DFT results

formula & space group & case & functional & remark & result & measured \\
\hline
(100)-oriented FePt2Ta surface & I4/mmm & 5.7 Å thin film & HSE06 & - & theoretical band gap 0.00 eV & - \\
Ag2Al3Co3 & C2 & neutral antisite aluminum on the silver sublattice (Al_Ag) (next to 2 Ag, 6 Al and 4 Co), 32-atom cell, μi = μi(pure element) & r2SCAN+rVV10 & doubtful: it includes the strain energy of another functional's geometry & formation energy -0.49 eV & - \\
zinc-blende SZn & - & - & PBE0 & - & theoretical widest gap near the Fermi level 4.037 eV; theoretical gap between filled and empty levels 4.037 eV & band gap = 3.68 eV (zincblende, 300 K) \\
Au5Cu3 & Cmmm & gold-site nickel (Ni_Au) (site 1 of 3), on 1 of 20 sublattice sites & r2SCAN & doubtful: the k-mesh, or the interpolation on it, may be too coarse & lattice constant a 7.399 Å; lattice constant b 8.106 Å; lattice constant c 4.037 Å & - \\
Ag6AsPS6 & R3 & - & rSCAN & doubtful: it includes the strain energy of another functional's geometry & formation energy -0.17 eV/atom & - \\
Br3ClPdTl2 & Amm2 & - & PBEsol & - & lowest optical phonon at the zone centre (negative if imaginary) 33.85 cm⁻¹ & - \\
NbMn8Ru3 & P3m1 & - & HSEsol & - & density of states within about 0.4 eV of the Fermi level 0.728 states/eV per atom & - \\
FePt3 & P4/mmm & - & r2SCAN & - & density of states within about 0.4 eV of the Fermi level 0.712 states/eV per atom; largest spin moment on one atom 3.535 μB & FePt3 (Cu3Au type, Pm-3m): ordered moment = 3.3 μB (for Fe, 0 K, saturation moment) \\
Al3AsGa5Sb7 & Pmm2 & aluminum-site cadmium (Cd_Al) (site 2 of 3), on 1 of 6 sublattice sites & LDA & doubtful: it includes the strain energy of another functional's geometry & substitution energy 0.82 eV & - \\
hexagonal PtSn & - & tin-site gold (Au_Sn), on 1 of 16 sublattice sites & r2SCAN & - & density of states within about 0.4 eV of the Fermi level 0.346 states/eV per atom & - \\
(110)-oriented Cr2GaSe8V2 surface & Imm2 & 10.1 Å thin film & r2SCAN & - & mean distance to the nearest neighbour 2.411 Å; distance between the film's outermost nuclei 8.170 Å; shortest distance between two atoms 2.305 Å & - \\
In2SeS & Imm2 & neutral In vacancy (site 1 of 4), 32-atom cell & r2SCAN+rVV10 & - & theoretical widest gap near the Fermi level 1.146 eV; theoretical gap between filled and empty levels 0.000 eV & - \\